Simulation summary

- monoclinic SbAsO₃ in P2₁/c, freestanding sheet, 2 layers: LDA electron affinity 2.46 eV
- Hg2Zn3S5 in Imm2, (100) surface, 3.9 Å film: r²SCAN electron affinity 3.83 eV
- tetragonal Ag₂CdSiS₄ (100) in I4̄2m, 11.0 Å film: SCAN+rVV10 electron affinity 5.01 eV
- tetragonal NaLiTe (100) in P4/nmm, 6.7 Å film: WC electron affinity 2.90 eV
- ZrS₂I₂, substitutional chlorine on the iodine site (ClI) in a sheet, 1 in 12: HSE06 electron affinity 4.35 eV
- orthorhombic Ga₂BAs₂Sb (100) in Imm2, 5.8 Å film: LDA electron affinity 5.05 eV
- monoclinic Zr₃S₃Se₂Te in Cm, freestanding sheet, 1 layer: r2SCAN+D3(BJ) electron affinity 5.07 eV
- tetragonal FrNa₂AsS₄ (100) in I4̄2m, 10.8 Å film: HSE06 electron affinity 2.87 eV
- trigonal RhPCl₂ in P3m1, freestanding sheet, 1 layer: r2SCAN+D3(BJ) (remark: doubtful) electron affinity 5.10 eV
- trigonal In₂Al₂NP₃ (112̄0) in P3m1, 5.8 Å film: r2SCAN+D4 electron affinity 4.22 eV
- monoclinic SnPtS₂Se₂ in Cm, freestanding sheet, 1 layer: rVV10 (remark: doubtful) electron affinity 4.74 eV
- monoclinic CsKO (001) in C2/m, 20.3 Å film: LDA electron affinity 1.60 eV
- hexagonal lanthanum indate (LaInO₃) in P6₃/mmc, (112̄0) slab, 7.6 Å film: TM electron affinity 2.82 eV
- tetragonal CdZn₂SeTe₂ (100) in I4̄m2, 8.6 Å film: r2SCAN+D4 electron affinity 3.65 eV
- SrSn₂Se₃, (010) surface slab, about 11 Å thick (on the ordered crystal's own axes), with S for the outermost Se: mTASK electron affinity 2.25 eV
- rhombohedral K₂Na₂HgAs₂ (112̄0) in R3̄m, 8.0 Å film: BLYP electron affinity 1.87 eV